DFT results

Compound; Symmetry; Case; Method; Remark; Computed electronic band gap [eV]; experiment
Mn3SnGe2; P6/mmm; -; HSE06; -; 0.00; -
CdHg3MgSe5; C222; -; PBEsol; -; 0.00; -
In2Ga3As2P3; Imm2; -; HSE06; -; 1.45; -
Mo4GeC2As; P-6m2; -; PBEsol; -; 0.00; -
C8H14O4; P1; +1% biaxial strain in the (010) plane, other dimensions held; HSE06+D3(BJ); -; 6.81; -
K2CdGeSe4; I-4; -; TPSSh; -; 2.45; -
HfTaMo2Ge2; P4mm; -; MS-B86bl; -; 0.00; -
ordered Mg0.75Zn0.25S; P-43m; -; PBEsol; -; 2.86; -
Lu2ZnSi2; Immm; -; HSEsol+SOC; -; 0.00; -
Ti5TaRu6; Cmmm; -3% biaxial strain in the (100) plane; PBEsol; -; 0.00; -
K2TeI2Br2; Pmmn; -; HSE06; -; 2.46; -
Nb8Cr; I4/mmm; -; HSE06; -; 0.00; -
Mn3Si; P63/mmc; -; PBEsol; not the ground state; 0.00; Mn3Si (Fm-3m): band gap = 0 eV (metallic, no gap)
C6H18Cl4P2Si; P2_1/c; at 1 GPa; rVV10; -; 3.96; -
sodium pyrosilicate (Na6Si2O7); P2/c; -1% biaxial strain in the (001) plane; r2SCAN+D3(BJ); -; 3.96; -
Li4HF3; Pm-3m; +0.75% uniaxial strain along [111]; TPSSh; -; 8.30; -
C10H10AuN2Se8; P-1; -; B3PW91; -; 0.59; -
SrMg5P4; P-3m1; +2.25% shear strain between [11-20] and [0001]; HSE06; doubtful: the k-points may have missed a band edge, or a crossing of bands; 1.88; -
strontium peroxide (SrO2); I4/mmm; at 9 GPa; PBEsol; -; 2.64; -
Pb4H6Cl10Si4; P-1; -2.4% uniaxial strain along [100]; HSE06+D3(BJ); -; 3.00; -
Cs2BiF6; Fm-3m; -; r2SCAN; doubtful: a missing or small moment may come from starting with too little spin, or none; 0.00; -
wurtzite-stannite Cu2CdSiS4; -; +1.5% biaxial strain in the (010) plane; r2SCAN; -; 1.31; unstrained Cu2CdSiS4 (orthorhombic, Pmn21): band gap = 2.45 eV
Ti2Al2WRu3; P4mm; -; HSE06; -; 0.00; -
BeCd5Te6; P3m1; -2.4% biaxial strain in the (11-20) plane; r2SCAN; -; 1.40; -
Sc4In3N7; I4/mmm; -; HSE06; -; 1.54; -
Cd3S2Se; P-4m2; -; HSE06; -; 1.78; -
B2 CoGa; -; at 5 GPa; HISS; -; 0.00; -
CaRuO4; I4_1/a; -; LAK; not the ground state; 0.52; -
MnFeZn4; Immm; +2.25% shear strain between [100] and [001]; HSE06; -; 0.00; -
NiRhCu3; Imm2; on the lattice of CoNiCu3; HSE06; -; 0.00; -
Hf3Ta2AlC2; P3m1; -; HSE06; -; 0.00; -
In7Bi2; P-31m; -; HSE06; -; 0.00; -